Si solute at the (11-24)[1-100] symmetrical tilt grain boundary in hcp Ru, one segregated atom for every 0.65 nm² of boundary by DFT (r2SCAN) (remark: not checked against measurements; the host has moments that may be an artifact) → surface segregation energy from a substitutional site in bulk Ru, solute at its most stable site on either fracture surface (negative if bound) -1.95 eV